Formula & System & Functional & Remark & Result \\
\hline
amorphous InGaZnO4 & Zn atom (bonded to 5 O; 3.45 Å from the defect) at interstitial H (charge +1; as a hydroxyl; nearest metals In at 2.4 Å, In at 2.7 Å, Zn at 2.8 Å, Ga at 2.8 Å and In at 2.9 Å) & r²SCAN & such values missed their lab check; a learned potential made the glass; the sign means little, as η is near 1 & ⁶⁷Zn quadrupolar coupling constant C_Q -11.2 MHz; η_Q 0.96 \\
amorphous In-Ga-Zn oxide (In:Ga:Zn = 1:3:2) & Zn atom (bonded to 4 O; 3.57 Å from the defect) at an O vacancy holding one H (charge +1; as H on metal; the missing O was bonded to 2 Ga and 1 Zn; nearest metals Ga at 1.9 Å, Zn at 1.9 Å, Ga at 2.4 Å, Ga at 3.7 Å and Zn at 3.9 Å) & LAK on r2SCAN geometries & such values missed their lab check; a learned potential made the glass & ⁶⁷Zn quadrupolar coupling constant C_Q -15.0 MHz \\
amorphous indium-zinc oxide (1:5 In:Zn) & Zn atom (bonded to 4 O; 3.41 Å from the defect) at an O vacancy holding one H (charge +1; as H on metal; the missing O was bonded to 4 Zn; nearest metals Zn at 2.0 Å, Zn at 2.1 Å, Zn at 2.2 Å, Zn at 2.6 Å and Zn at 3.6 Å) & LAK on r2SCAN geometries & such values missed their lab check; a learned potential made the glass; includes a lasting rearrangement of the glass; the sign means little, as η is near 1 & ⁶⁷Zn quadrupolar coupling constant C_Q 16.3 MHz \\
amorphous In-Zn oxide (In:Zn = 1:2) & Zn atom (bonded to 5 O at 2.00 to 2.30 Å), defect-free, quenched sample 2 & LAK on r2SCAN geometries & such values missed their lab check; a learned potential made the glass & ⁶⁷Zn quadrupolar coupling constant C_Q 17.2 MHz \\
amorphous InGaZnO_x (In/Ga/Zn molar ratio 2/1/2) & Zn atom (bonded to 4 O; 3.46 Å from the defect) at interstitial H (charge -1; as H on metal; nearest metals Zn at 1.6 Å, In at 2.0 Å, Zn at 2.8 Å, Zn at 3.5 Å and Zn at 3.6 Å) & r²SCAN & such values missed their lab check; a learned potential made the glass; usually not the lowest form at this charge & ⁶⁷Zn quadrupolar coupling constant C_Q 19.5 MHz; η_Q 0.74 \\
amorphous InGaZnO_x (In/Ga/Zn molar ratio 1/2/1) & Zn atom (bonded to 4 O; to 5 O without the defect; 3.99 Å from the defect) at an O vacancy (charge +2; the missing O was bonded to 1 In and 2 Ga; nearest metals Ga at 2.1 Å, In at 2.4 Å, Ga at 2.5 Å, Ga at 3.2 Å and Ga at 3.4 Å) & LAK on r2SCAN geometries & such values missed their lab check; a learned potential made the glass; the sign means little, as η is near 1 & ⁶⁷Zn quadrupolar coupling constant C_Q -18.7 MHz \\
amorphous gallium-zinc oxide (1:1 Ga:Zn) & Zn atom (bonded to 4 O; 3.48 Å from the defect) at an O vacancy (charge +2; the missing O was bonded to 1 Ga and 2 Zn; nearest metals Ga at 1.8 Å, Zn at 2.1 Å, Zn at 2.2 Å, Ga at 3.2 Å and Zn at 3.5 Å) & r²SCAN & such values missed their lab check; a learned potential made the glass & ⁶⁷Zn quadrupolar coupling constant C_Q -19.9 MHz; η_Q 0.79 \\
amorphous InGaZnO_x (In/Ga/Zn molar ratio 1/1/4) & Zn atom (bonded to 4 O; 3.95 Å from the defect) at an O vacancy holding one H (charge +1; as H on metal; the missing O was bonded to 1 In, 1 Ga and 1 Zn; nearest metals In at 1.8 Å, Zn at 2.5 Å, Ga at 2.6 Å, In at 3.2 Å and Zn at 3.4 Å) & r²SCAN & such values missed their lab check; a learned potential made the glass & ⁶⁷Zn quadrupolar coupling constant C_Q 11.4 MHz; η_Q 0.82 \\
amorphous indium-zinc oxide (1:3 In:Zn) & Zn atom (bonded to 5 O; 3.73 Å from the defect) at interstitial H (charge -1; as H on metal; nearest metals Zn at 1.7 Å, Zn at 1.7 Å, Zn at 2.6 Å, Zn at 2.6 Å and Zn at 2.7 Å) & HSE06 on r2SCAN geometries & such values missed their lab check; a learned potential made the glass; usually not the lowest form at this charge & ⁶⁷Zn quadrupolar coupling constant C_Q 9.1 MHz \\
amorphous In-Ga-Zn oxide (In:Ga:Zn = 1:3:6) & Zn atom (bonded to 4 O at 1.91 to 2.05 Å) (the lower in coupling of 2 such), defect-free, quenched sample 4 & LAK on r2SCAN geometries & such values missed their lab check; a learned potential made the glass & ⁶⁷Zn quadrupolar coupling constant C_Q 12.9 MHz \\
amorphous gallium-zinc oxide (1:2 Ga:Zn) & Zn atom (bonded to 4 O; 2.45 Å from the defect) at an O vacancy holding one H (charge +1; as H on metal; the missing O was bonded to 2 Ga and 2 Zn; nearest metals Ga at 1.7 Å, Zn at 2.5 Å, Zn at 2.7 Å, Zn at 3.4 Å and Ga at 3.6 Å) & LAK on r2SCAN geometries & such values missed their lab check; a learned potential made the glass; includes a lasting rearrangement of the glass & ⁶⁷Zn quadrupolar coupling constant C_Q 23.7 MHz \\
amorphous In-Ga-Zn oxide (In:Ga:Zn = 5:1:6) & Zn atom (bonded to 4 O; 3.35 Å from the defect) at an O vacancy holding one H (charge +1; as H on metal; the missing O was bonded to 1 In, 1 Ga and 1 Zn; nearest metals Zn at 1.8 Å, Ga at 2.0 Å, In at 2.7 Å, Zn at 3.3 Å and Zn at 3.4 Å) & r²SCAN & such values missed their lab check; a learned potential made the glass & ⁶⁷Zn quadrupolar coupling constant C_Q 23.0 MHz; η_Q 0.50 \\
amorphous gallium-zinc oxide (1:5 Ga:Zn) & Zn atom (bonded to 4 O at 1.89 to 2.01 Å), pristine, quenched model 1 & HSE06 on r2SCAN geometries & such values missed their lab check; a learned potential made the glass & ⁶⁷Zn quadrupolar coupling constant C_Q -16.9 MHz \\
amorphous In-Ga-Zn oxide (In:Ga:Zn = 1:1:2) & Zn atom (bonded to 5 O; 3.16 Å from the defect) at interstitial H (charge -1; as H on metal; nearest metals In at 1.8 Å, In at 1.9 Å, Zn at 2.2 Å, Zn at 2.9 Å and Zn at 3.2 Å) & r²SCAN & such values missed their lab check; a learned potential made the glass; usually not the lowest form at this charge; includes a lasting rearrangement of the glass & ⁶⁷Zn quadrupolar coupling constant C_Q -6.5 MHz; η_Q 0.52 \\
amorphous InGaZnO_x (In/Ga/Zn molar ratio 2/1/1) & Zn atom (bonded to 4 O; 3.91 Å from the defect) at an O vacancy holding two H (charge +2; as one H on metal and a hydroxyl; the missing O was bonded to 2 In and 2 Zn; nearest metals Zn at 1.9 Å, In at 2.2 Å, In at 2.2 Å, Zn at 2.6 Å and Zn at 3.5 Å) & r²SCAN & such values missed their lab check; a learned potential made the glass; the sign means little, as η is near 1 & ⁶⁷Zn quadrupolar coupling constant C_Q -16.7 MHz; η_Q 0.97 \\
amorphous InGaZnO_x (In/Ga/Zn molar ratio 4/2/3) & Zn atom (bonded to 4 O at 1.92 to 2.02 Å), pristine, quenched model 4 & r²SCAN & such values missed their lab check; a learned potential made the glass & ⁶⁷Zn quadrupolar coupling constant C_Q 35.4 MHz; η_Q 0.55 \\